Simulation summary

Q: What does MS2 give for rutile SnO2 (P42/mnm)?
A: The CBM effective mass is 0.19 m₀.
In experiments on it, the electron mass is 0.3 m_e (density-of-states).

Q: What does PBE+D3 give for delafossite InAgO₂?
A: The CBM effective mass is 0.31 m₀.

Task: estimate the GGA-PBE result for layered CoLiO₂ (R3̄m) (15 GPa).
Answer: CBM effective mass 1.63 m₀

Q: What does GGA-PBEsol give for BaO (Fm-3m) (on the lattice of SrO)?
A: The CBM effective mass is 0.45 m₀.
In the lab, unstrained BaO (phase not stated) shows an electron mass of 0.86 m_e (500 to 700 K, polaron, Hall mobility).